{"formula": "aqueous-phase Si–H bond scission by H2O with H3PO4 assistance in the Si model cluster Si(SiH3)2F-H", "case": "with 3 extra explicit water molecules and 1 M etchant, via an associative route", "xc": "ωB97M-V/SMD//B3LYP-D4", "remark": "this method missed its lab check", "electronic energy of the pre-reaction complex with respect to the separated reactants [kJ/mol]": -45.9, "ΔE_elec of TS1 (Si-O formation) vs. separated reactants [kJ/mol]": 25.9, "first-intermediate (adduct) electronic energy relative to the free reactants [kJ/mol]": 13.8, "TS2 electronic energy (H transfer, vs. free reactants) [kJ/mol]": 17.0, "ΔE_elec of INT2 (adduct) vs. separated reactants [kJ/mol]": 7.7, "electronic energy of the third transition state relative to the separated reactants (Si-H breaks and H transfer) [kJ/mol]": 43.7}